Task: estimate the DD-PBE0 on HSE06 geometries result for the La–Ta complex (La_Hf–Ta_Hf) in monoclinic HfO2 (space group P21/c, #14) (charge +1, spin 1/2, about C1 symmetry, nucleus: Ta with 7 O at 1.89 to 2.23 Å, part of the defect, 3.91 Å from the atom with the most spin) (remark: transition-metal guests' couplings missed their lab check; the PAW potential made test molecules' isotropic parts too large; the isotropic part lacks core polarization).
Answer: isotropic part a_iso of the ¹⁸¹Ta hyperfine tensor -0.96 MHz